| formula | symmetry | case | method | remark | result |
|---|---|---|---|---|---|
| CuGa2Tb | Cmcm | H interstitial (H_i) | DFT (r2SCAN) | 4f moments left out | E_bind (single H interstitial) -0.18 eV; effective volume of one added hydrogen atom 3.8 Å³; net cell magnetic moment change ΔM for one added H atom 0.00 Bohr magnetons |
| S7Sc5 | C2/m | H interstitial (H_i) | DFT (r2SCAN) | - | E_bind (single H interstitial) -0.45 eV; effective volume of one added hydrogen atom 3.2 Å³; net cell magnetic moment change ΔM for one added H atom 0.00 Bohr magnetons |
| BaGa2Mg3 | C2/m | H interstitial (H_i) | DFT (r2SCAN) | - | E_bind (single H interstitial) 0.22 eV; effective volume of one added hydrogen atom 0.7 Å³; net cell magnetic moment change ΔM for one added H atom 0.00 Bohr magnetons |
| BaCu5P3 | Cmcm | interstitial H | DFT (r2SCAN) | in a cell of 36 atoms | E_bind (single H interstitial) -0.52 eV; effective volume of one added hydrogen atom 7.0 Å³ |
| B8NiRh18Zn10 | P4/mbm | H interstitial (H_i) | DFT (r2SCAN) | - | E_bind (single H interstitial) -0.02 eV; effective volume of one added hydrogen atom 3.4 Å³; net cell magnetic moment change ΔM for one added H atom -0.39 Bohr magnetons |
| Cu8Ga | I4/mmm | H interstitial (H_i) | DFT (r2SCAN) | - | E_bind (single H interstitial) -0.43 eV; effective volume of one added hydrogen atom 2.7 Å³; net cell magnetic moment change ΔM for one added H atom 0.00 Bohr magnetons |
| ErIrP | Pnma | H interstitial (H_i) | DFT (r2SCAN) | 4f moments left out | E_bind (single H interstitial) -0.22 eV; effective volume of one added hydrogen atom 2.8 Å³; net cell magnetic moment change ΔM for one added H atom 0.00 Bohr magnetons |
| IrO4Ti | Cmmm | H interstitial (H_i) | DFT (r2SCAN) | - | E_bind (single H interstitial) 0.51 eV; effective volume of one added hydrogen atom 4.0 Å³; net cell magnetic moment change ΔM for one added H atom 1.97 Bohr magnetons |
| AuGaMg | P-62m | H interstitial (H_i) | DFT (r2SCAN) | - | E_bind (single H interstitial) -0.66 eV; effective volume of one added hydrogen atom 5.3 Å³; net cell magnetic moment change ΔM for one added H atom 0.00 Bohr magnetons |
| Al2Co | Fd-3m | H interstitial (H_i) | DFT (r2SCAN) | - | E_bind (single H interstitial) -0.02 eV; effective volume of one added hydrogen atom 2.5 Å³; net cell magnetic moment change ΔM for one added H atom 0.00 Bohr magnetons |
| SiVZr | P4/nmm | H interstitial (H_i) | DFT (r2SCAN) | - | E_bind (single H interstitial) 0.50 eV; effective volume of one added hydrogen atom 0.9 Å³; net cell magnetic moment change ΔM for one added H atom 0.00 Bohr magnetons |
| Ni7Si3 | C2/m | H interstitial (H_i) | DFT (r2SCAN) | - | E_bind (single H interstitial) -0.09 eV; effective volume of one added hydrogen atom 2.5 Å³; net cell magnetic moment change ΔM for one added H atom 0.00 Bohr magnetons |
| As4In2MgSn | I-42m | H interstitial (H_i) | DFT (r2SCAN) | - | E_bind (single H interstitial) -1.38 eV; effective volume of one added hydrogen atom 8.9 Å³; net cell magnetic moment change ΔM for one added H atom 0.00 Bohr magnetons |
| Ta2V3C4 | C2/m | interstitial H | DFT (r2SCAN) | in a cell of 18 atoms | E_bind (single H interstitial) 0.03 eV; effective volume of one added hydrogen atom 0.9 Å³ |
| TiW7 | Im-3m | H interstitial (H_i) | DFT (r2SCAN) | - | E_bind (single H interstitial) -0.25 eV; effective volume of one added hydrogen atom 2.6 Å³; net cell magnetic moment change ΔM for one added H atom 0.00 Bohr magnetons |
| N6Y5Zr | C2/m | H interstitial (H_i) | DFT (r2SCAN) | - | E_bind (single H interstitial) -0.68 eV; effective volume of one added hydrogen atom 4.0 Å³; net cell magnetic moment change ΔM for one added H atom 0.00 Bohr magnetons |
| Y2Zr2N3 | C2/m | interstitial H | DFT (r2SCAN) | - | E_bind (single H interstitial) 0.92 eV; effective volume of one added hydrogen atom 0.5 Å³; net cell magnetic moment change ΔM for one added H atom 0.00 Bohr magnetons |
| As7In8P | F-43m | H interstitial (H_i) | r²SCAN+rVV10 | - | E_bind (single H interstitial) -1.52 eV; effective volume of one added hydrogen atom 22.0 Å³; net cell magnetic moment change ΔM for one added H atom 0.00 Bohr magnetons |
| FeNi7 | Fm-3m | H interstitial (H_i) | DFT (r2SCAN) | - | E_bind (single H interstitial) -0.19 eV; effective volume of one added hydrogen atom 2.3 Å³ |
| Ca3Pd2 | R-3 | H interstitial (H_i) | DFT (r2SCAN) | - | E_bind (single H interstitial) 0.67 eV; effective volume of one added hydrogen atom -7.8 Å³; net cell magnetic moment change ΔM for one added H atom 0.00 Bohr magnetons |
| N5Ta4 | I4/m | H interstitial (H_i) | DFT (r2SCAN) | - | E_bind (single H interstitial) -1.21 eV; effective volume of one added hydrogen atom 1.7 Å³; net cell magnetic moment change ΔM for one added H atom 0.00 Bohr magnetons |
| InNZr3 | Cmcm | H interstitial (H_i) | DFT (r2SCAN) | - | E_bind (single H interstitial) 0.68 eV; effective volume of one added hydrogen atom 0.3 Å³; net cell magnetic moment change ΔM for one added H atom 0.00 Bohr magnetons |
| AsPd3 | Pnma | H interstitial (H_i) | DFT (r2SCAN) | - | E_bind (single H interstitial) -0.23 eV; effective volume of one added hydrogen atom 3.8 Å³; net cell magnetic moment change ΔM for one added H atom 0.00 Bohr magnetons |